r2SCAN predicts that LiCdIrH6 (lithium cadmium iridium hydride) (F-43m) has a CBM effective mass of 0.56 m_0.
PBEsol predicts that BaNi2P2 (barium nickel phosphide) (I4/mmm) (ε_biax = +2.4% in the (001) plane) has a lowest optical phonon frequency at Γ (imaginary shown as negative) of 72.18 cm^-1.
r2SCAN gives TiCuAl2 (P4/mmm) an a of 3.923 Å, a c of 3.753 Å, a crystallographic density Dx of 4.753 g/cc and an average distance from each atom to its closest neighbor of 2.715 Å.
PBEsol predicts that NiCuRh4La2B2 (I4/mmm) has a ΔHf of -0.51 eV per atom.
PET-OMAD-S (machine-learned potential) predicts that Cd5STe4 (I-4) has a mean atomic volume of 32.1 Å³/atom.
r2SCAN+D3(BJ)-ATM gives Zn5S3SeTe (R3m) a hole eff. mass (directional harmonic avg.) of 0.319 m_0.
r2SCAN+D3(BJ) predicts that NaAgF2 (P21/m) has a low-frequency dielectric constant of 8.6.
PBEsol gives Sc2WB6 (scandium tungsten boride) (P6/mmm) a ρ(300 K) of 10.9 μΩ·cm.